DFT results

DFT (PBEsol) predicts that the (100) surface of Rb2PBr5 (space group I4mm) (19.3 Å film) has a calculated energy band gap of 2.21 eV.
AM05 gives a (110)-oriented Sc₂PdAg surface (space group Fm3̄m) (film 4.7 angstroms in thickness) a calculated energy band gap of 0.00 eV.
HSE06 hybrid DFT predicts that a (10-10) film of YRhZn (about 12 Å thick (on the ordered crystal's own axes), with Co for the outermost Rh) has a calculated energy band gap of 0.00 eV.
HSE06 hybrid DFT predicts that a (001)-oriented Sr₂CaAu surface (space group Pnma) (film 10.7 angstroms in thickness) has a calculated energy band gap of 0.00 eV.
r2SCAN meta-GGA predicts that a (112̄0)-oriented Al₂B₂P₃As surface (space group P3m1) (film 5.3 angstroms in thickness) has a calculated energy band gap of 0.27 eV.
HSE06 hybrid DFT gives Sn₅Se₆ (space group C2/m) a calculated energy band gap of 0.00 eV.
rev-vdW-DF2 predicts that a (112̄0)-oriented Ti₄AuAsN₂ surface (space group P6̄m2) (film 6.1 angstroms in thickness) has a calculated energy band gap of 0.00 eV.
HISS gives Nb₃MoNi₂Cu₂ (space group P4mm) a calculated energy band gap of 0.00 eV.
HSE06 hybrid DFT gives a (112̄0)-oriented Mg₂SeTe surface (space group R3m) (film 15.3 angstroms in thickness) a calculated energy band gap of 3.02 eV.
HSE12 predicts that the (110) surface of RuRh4Al5 (space group P4/mmm) (8.4 Å film) has a calculated energy band gap of 0.00 eV.
r²SCAN+rVV10 predicts that Sc3AsSe (space group P21/m) has a calculated energy band gap of 0.00 eV.
DD-r²SCANH gives wurtzite ZnS (space group P6₃mc) a calculated energy band gap of 3.85 eV. Measurements on ZnS (P63mc) find a band gap of 3.91 eV (2H, 2 K, gap at Gamma).